At the LAK on r2SCAN geometries level, Nb-doped MgZnO2 (Pmc2₁) with 3.12% of the Mg sites replaced by Nb (6.6×10²⁰ cm⁻³) (ordered alloy, periodic array of neutral dopants, at the undoped r2SCAN lattice, no spin-orbit coupling) (remark: the same calculation in HSE06 missed its lab check) shows an optical effective mass along a (undoped host with as many electrons in rigid bands) of 0.432 m_e, an optical effective mass along b (undoped host with as many electrons in rigid bands) of 0.449 m_e and an optical effective mass along c (undoped host with as many electrons in rigid bands) of 0.442 m_e.
According to r²SCAN, heavily tantalum-doped β-Ga2O3 (C2/m) with dopants occupying 4.17% of the gallium sites (1.6×10²¹ atoms/cm³) (periodic array of neutral dopants, site beside 6 O, at the undoped r2SCAN lattice, site symmetry m, no spin-orbit coupling) (remark: the same calculation in HSE06 missed its lab check) has an optical effective mass along a (undoped host with as many electrons in rigid bands) of 0.501 m_e, an optical effective mass along b (undoped host with as many electrons in rigid bands) of 0.479 m_e and an optical effective mass normal to a and b (undoped host with as many electrons in rigid bands) of 0.475 m_e.
According to r²SCAN, β-Ga2O3:Ti (C2/m, [Ti] = 6.3×10²⁰ cm⁻³, on 1.67% of Ga sites) (periodic array of neutral dopants, site beside 6 O, at the undoped r2SCAN lattice, no spin-orbit coupling) (remark: the same calculation in HSE06 missed its lab check; dopant states pin the Fermi level, so the carrier count is an estimate) has an optical effective mass along a (undoped host with as many electrons in rigid bands) of 0.309 m_e, an optical effective mass along b (undoped host with as many electrons in rigid bands) of 0.309 m_e and an optical effective mass normal to a and b (undoped host with as many electrons in rigid bands) of 0.297 m_e.